Simulation summary

At the r2SCAN+rVV10 level, LaBiOS2 (space group P21/m) shows a volume of 23 Å³/atom.